DFT results

Within PET-OMAD-S (machine-learned potential), trigonal In6PAs5 in #156 (-2.4% equibiaxial strain in (0001)) is found to have a volume of 26.9 Å³ per atom. Within PET-OMat-S+D3(BJ) (machine-learned potential), Sc3GaAl2N6 in Amm2 (+2.4% biaxial strain in the (100) plane, other dimensions held) is found to have an energy relative to the unstrained cell of 17.25 meV/atom and a mean in-plane stress, positive in tension of 9.113 GPa. Within SevenNet-l3i5 (machine-learned potential), TaNbC in P3m1 (-3% biaxial strain in the (11-20) plane) is found to have an energy relative to the unstrained cell of 35.50 meV/atom and a mean in-plane stress, positive in tension of -13.55 GPa. Within PET-MAD-S 1.6 (machine-learned potential), orthorhombic magnesium zinc oxide Mg2ZnO3 in #71 (+2% equibiaxial strain in (010)) is found to have an energy relative to the unstrained cell of 6.496 meV/atom and a mean in-plane stress, positive in tension of 5.223 GPa.